Within PBE0-D3(BJ)//ωB97X-D3(BJ), gaseous TiCpCl3 (name: trichloro(cyclopentadienyl)titanium) (remark: not checked against measurements) is found to have an IE_v of 9.52 eV, an adiabatic ionization energy of 9.18 eV, a vertical electron affinity (VEA) of 1.66 eV, an electron affinity E(optimized neutral) − E(optimized anion) of 2.15 eV and a vertical detachment energy (VDE) of the anion of 2.47 eV.
gaseous CF4 (name: carbon tetrafluoride) was studied in r²SCAN-D4//ωB97X-D3(BJ) (remark: this method's mean absolute error is over its lab check's limit), where its IE_v equals 14.95 eV.
Within r²SCAN-D4//ωB97X-D3(BJ), gaseous Mo(allyl)(CO)2 (name: (allyl)dicarbonylmolybdenum) (remark: not checked against measurements; a ground state's spin is unsure) is found to have an IE_v of 7.31 eV, an adiabatic ionization energy of 6.82 eV, a vertical electron affinity (VEA) of 1.48 eV and an electron affinity E(optimized neutral) − E(optimized anion) of 1.86 eV.
Within PBE0-D3(BJ)//ωB97X-D3(BJ), gaseous SnOF (name: fluorooxotin) (remark: not checked against measurements) is found to have an IE_v of 10.49 eV, a vertical electron affinity (VEA) of 2.56 eV, an electron affinity E(optimized neutral) − E(optimized anion) of 2.89 eV and a vertical detachment energy (VDE) of the anion of 3.14 eV.
gaseous Rh(O)H2 (name: dihydridooxorhodium) was studied in r²SCAN-D4//ωB97X-D3(BJ) (remark: not checked against measurements), where its IE_v equals 9.25 eV, its adiabatic ionisation energy to the rearranged cation equals 8.89 eV, its vertical electron affinity (VEA) equals 1.79 eV, its electron affinity E(optimized neutral) − E(optimized anion) equals 1.96 eV and its vertical detachment energy (VDE) of the anion equals 2.01 eV.
gaseous GaF(OH) (name: fluoro(hydroxo)gallium) was studied in CCSD(T)//ωB97X-D3(BJ) (remark: not checked against measurements), where its IE_v equals 9.52 eV, its adiabatic ionization energy equals 8.46 eV, its vertical electron affinity (VEA) equals 2.04 eV, its electron affinity E(optimized neutral) − E(optimized anion) equals 2.51 eV and its vertical detachment energy (VDE) of the anion equals 3.03 eV.
gaseous C2F5CH=CH2 (name: 3,3,4,4,4-pentafluoro-1-butene) was studied in r²SCAN-D4//ωB97X-D3(BJ) (remark: this method's mean absolute error is over its lab check's limit), where its IE_v equals 11.01 eV.
gaseous IrO3 (name: iridium trioxide) was studied in B2GP-PLYP-D3(BJ)//ωB97X-D3(BJ) (remark: not checked against measurements; the double hybrid and the other functionals disagree; spin-contaminated), where its IE_v equals 9.21 eV and its adiabatic ionization energy equals 9.27 eV.
Within B2GP-PLYP-D3(BJ)//ωB97X-D3(BJ), gaseous W(CO)2(NO) (name: dicarbonyl(nitrosyl)tungsten) (remark: not checked against measurements; spin-contaminated) is found to have an IE_v of 6.96 eV, an adiabatic ionization energy of 6.65 eV and a vertical electron affinity (VEA) of 1.62 eV.
Within ωB97M-V//ωB97X-D3(BJ), gaseous AsClBr2 (name: dibromochloroarsine) is found to have an IE_v of 10.25 eV.
Within r²SCAN-D4//ωB97X-D3(BJ), gaseous Nb(NtBu)(OH)2 (name: (tert-butylimido)dihydroxoniobium) (remark: not checked against measurements) is found to have an IE_v of 7.07 eV, an adiabatic ionization energy of 6.65 eV, a vertical electron affinity (VEA) of 0.43 eV, an electron affinity E(optimized neutral) − E(optimized anion) of 0.60 eV and a vertical detachment energy (VDE) of the anion of 0.60 eV.
gaseous NO (name: nitric oxide) was studied in PBE0-D3(BJ)//ωB97X-D3(BJ) (remark: not checked against measurements), where its IE_v equals 10.10 eV, its adiabatic ionization energy equals 9.57 eV and its vertical detachment energy (VDE) of the anion equals 0.73 eV.
Within PBE0-D3(BJ)//ωB97X-D3(BJ), gaseous SiF2ClBr (name: bromochlorodifluorosilane) is found to have an IE_v of 11.52 eV and an adiabatic ionization energy of 11.15 eV.
Within r²SCAN-D4//ωB97X-D3(BJ), gaseous BCl3(thf) (name: trichloro(tetrahydrofuran)boron) (remark: not checked against measurements) is found to have an IE_v of 9.59 eV, an adiabatic ionization energy of 9.36 eV, an AEA (anion rearranges) of 1.81 eV and an anion vertical detachment energy (after anion rearrangement) of 4.41 eV.
Within ωB97M-V//ωB97X-D3(BJ), gaseous RuCl4 (name: ruthenium tetrachloride) (remark: not checked against measurements; a ground state's spin is unsure) is found to have an IE_v of 9.90 eV, an adiabatic ionization energy of 9.84 eV, a vertical electron affinity (VEA) of 3.07 eV and an electron affinity E(optimized neutral) − E(optimized anion) of 4.25 eV.
Within B2GP-PLYP-D3(BJ)//ωB97X-D3(BJ), gaseous BaBr (name: barium monobromide) (remark: not checked against measurements) is found to have an IE_v of 5.00 eV, an adiabatic ionization energy of 5.02 eV, a vertical electron affinity (VEA) of 0.92 eV, an electron affinity E(optimized neutral) − E(optimized anion) of 0.99 eV and a vertical detachment energy (VDE) of the anion of 0.97 eV.